Q: What does r2SCAN give for CuAu2Hg2 (I4/mmm)?
A: The E_f is 0.04 eV per atom.

Q: What does HSE06 give for La3As5O12 (R3)?
A: The E_f is -2.18 eV per atom.

Q: What does r2SCAN+rVV10 give for brannerite-type thorium titanate?
A: The E_f is -3.66 eV per atom.
When it is measured, the formation enthalpy is -3.5642 eV/atom (brannerite, drop solution calorimetry).

Q: What does r2SCAN give for GaRhMg₂ (Fm-3m)?
A: The E_f is -0.33 eV per atom.

Q: What does r2SCAN+rVV10 give for BiLa₇O₁₂ (Pa-3)?
A: The E_f is -3.41 eV per atom.

Task: estimate the r2SCAN result for AlSc₂Cu₃O₆ (P6₃22).
Answer: E_f -2.46 eV per atom

Task: estimate the r2SCAN result for Ga₅Ru₄Ti (P4/nmm).
Answer: E_f -0.49 eV per atom

Q: What does r2SCAN+rVV10 give for Cs2Sb2TeS3 (P-1)?
A: The E_f is -0.82 eV per atom.

Q: What does r2SCAN give for Ga₅Cu₂Ni₃ (P4/mmm)?
A: The E_f is -0.22 eV per atom.

Task: estimate the r2SCAN+rVV10 result for Cu3SiSe4 (I-42m).
Answer: E_f -0.35 eV per atom

Task: estimate the r2SCAN result for AlGaBeO₄ (Pnma).
Answer: E_f -2.80 eV per atom

Q: What does r2SCAN+rVV10 give for Al₅GaZn₃Se₁₀S₂ (C2)?
A: The E_f is -0.95 eV per atom.